Computed values

With rev-vdW-DF2//r2SCAN+rVV10, we obtain for the etch step (*O)2SiF2 + COF2(g) → (*O)SiF3 + *OCOF (COF2 breaking the Si-O back bond; once the site has reacted with 1 HF) on a-SiO₂ (4.1 OH/nm²) (at the silicon atom that originally has 1.57 and 1.58 Å Si-F bonds and 1.59 and 1.61 Å Si-O bonds, losing the 1.61 Å bond, 1.45 nm² per cell) (remark: r2SCAN+rVV10 missed its lab check on barriers; one patch of a glass that a learned potential made; one site of one small amorphous model; the surface is metastable, as it has a lower form) an activation energy E_a with respect to the adsorbed reactant state of 1.79 eV, an energy of the transition state with respect to the infinitely separated reactants of 1.28 eV and an E_a,rev of 1.79 eV.